compound; symmetry; case; functional; remark; excess energy over the bulk crystal (0 K) [eV/atom]; excess energy per nominal surface area (0 K) [J/m²]
IrAl; Pm-3m; free-standing 0.59 nm diameter [100] nanowire, 6 atoms per repeat, as Al3Ir3; PBEsol on rescaled r2SCAN geometries; not checked against measurements; 1.641; 2.87
CuAl2; No. 140; substrate-free layer, 1.87 nm thick, parallel to the (101) plane, 30-atomic-layer slab, Al-terminated on both sides, unrelaxed spacing of 0.34 Å to the subsurface Cu layer; PBEsol on rescaled r2SCAN geometries; not checked against measurements; 0.128; 1.33
Au; Fm-3m; free-standing 0.41 nm thick (100) film, 2 atomic layers; PBEsol on rescaled r2SCAN geometries; not checked against measurements; 0.639; 1.23
Pt; No. 225; substrate-free layer, 2.26 nm thick, parallel to the (111) plane, thickness of 10 atomic planes; PBEsol; not checked against measurements; 0.153; 1.84
TiSi2; No. 70; substrate-free layer, 0.43 nm thick, parallel to the (001) plane, a < b < c, 2 atomic layers thick; r²SCAN; not checked against measurements; 0.782; 1.91
Mo; No. 229; substrate-free layer, 1.42 nm thick, parallel to the (100) plane, thickness of 9 atomic planes; PBEsol on rescaled r2SCAN geometries; not checked against measurements; 0.490; 3.61
Co; No. 194; substrate-free layer, 0.4 nm thick, parallel to the (0001) plane, thickness of 2 atomic planes; r2SCAN on rescaled PBEsol geometries; not checked against measurements; 0.724; 2.18
NbAs; I41md; free-standing 0.52 nm thick (100) film, 3 atomic layers; PBEsol on rescaled r2SCAN geometries; not checked against measurements; 1.067; 2.55